Simulation summary

r²SCAN+D3(BJ) run on WSTe [No. 164], (0001)-plane biaxial strain: +2.4%, cell clamped out of plane finished: ⟨d_NN⟩ = 2.540 angstrom, shortest Te–neighbor distance in the first coordination shell = 2.718 angstrom, longest center-to-vertex distance in the Te coordination polyhedron = 2.718 angstrom
DFT (r2SCAN) run on Al3In3PSb5 [No. 156], at the lattice parameters of In3Al3PAs5 finished: ⟨d_NN⟩ = 2.480 angstrom, average Sb-site bond length (4 nearest neighbors) = 2.563 angstrom
DFT (r2SCAN) run on Al2C [P-3m1], on the lattice of Al2B finished: ⟨d_NN⟩ = 2.271 angstrom, average C-site bond length (3 nearest neighbors) = 1.829 angstrom
DFT (r2SCAN) run on Ti4C2AsP [No. 187], at the lattice parameters of Ti4C2SbP finished: ⟨d_NN⟩ = 2.307 angstrom, average As-site bond length (12 nearest neighbors) = 2.974 angstrom
HSE06+D3 run on 4H-SnS2 [P63mc], +0.75% shear strain between [1-100] and [11-20] finished: ⟨d_NN⟩ = 2.552 angstrom, shortest S–neighbor distance in the first coordination shell = 2.552 angstrom, longest center-to-vertex distance in the S coordination polyhedron = 2.563 angstrom
DFT (r2SCAN) run on Pb4Al4Sc3Y [No. 8], at the lattice parameters of YSc3Al4Ge4 finished: ⟨d_NN⟩ = 2.766 angstrom, average Pb-site bond length (9 nearest neighbors) = 2.831 angstrom
DFT (r2SCAN) run on Zr2TiGa [P4/mmm], on the lattice of Zr2TiSn finished: ⟨d_NN⟩ = 3.058 angstrom, average Ga-site bond length (12 nearest neighbors) = 3.089 angstrom
DFT (PBEsol) run on AlHBr [No. 71], at the lattice parameters of TlHBr finished: ⟨d_NN⟩ = 2.013 angstrom
DFT (r2SCAN) run on cubic strontium fluoride [No. 225], under +1.5% shear between [001] and [110] finished: ⟨d_NN⟩ = 2.500 angstrom, shortest Sr–neighbor distance in the first coordination shell = 2.500 angstrom, longest center-to-vertex distance in the Sr coordination polyhedron = 2.521 angstrom
DFT (r2SCAN) run on RhAg2CsF6 [No. 148], +1.6% strain along the [11-20] axis, no transverse cell relaxation finished: ⟨d_NN⟩ = 2.163 angstrom, shortest Ag–neighbor distance in the first coordination shell = 2.348 angstrom, longest center-to-vertex distance in the Ag coordination polyhedron = 2.620 angstrom
DFT (r2SCAN) run on TiTa2Si3C6 [No. 156], under +3.6% shear between [0001] and [11-20] finished: ⟨d_NN⟩ = 1.953 angstrom, shortest Si–neighbor distance in the first coordination shell = 1.919 angstrom, longest center-to-vertex distance in the Si coordination polyhedron = 1.948 angstrom
DFT (PBEsol) run on In2Sn3AgAu2 [No. 21], at the lattice parameters of Au2Ni3AgIn2 finished: ⟨d_NN⟩ = 2.727 angstrom, average Sn-site bond length (12 nearest neighbors) = 2.779 angstrom
DFT (r2SCAN) run on Ga2AgCuS2Se2 [No. 1], at the lattice parameters of CuAgIn2S2Se2 finished: ⟨d_NN⟩ = 2.440 angstrom, average Ga-site bond length (4 nearest neighbors) = 2.449 angstrom
DFT (PBEsol) run on Sn2Cd2LaBa [No. 164], at the lattice parameters of BaLaAu2Sn2 finished: ⟨d_NN⟩ = 2.996 angstrom, average Cd-site bond length (3 nearest neighbors) = 2.806 angstrom
DFT (r2SCAN) run on CdMg5O6 [No. 123], at the lattice parameters of Mg5ZnO6 finished: ⟨d_NN⟩ = 2.032 angstrom, average Cd-site bond length (6 nearest neighbors) = 2.170 angstrom
DFT (PBEsol) run on SnPdRhHf [No. 216], at the lattice parameters of HfRhNiSn finished: ⟨d_NN⟩ = 2.741 angstrom, average Pd-site bond length (8 nearest neighbors) = 2.741 angstrom